DFT results

When LiBiO2(OH)2 (C2/m) is calculated with r2SCAN+rVV10, the energy of formation is -1.26 eV/atom.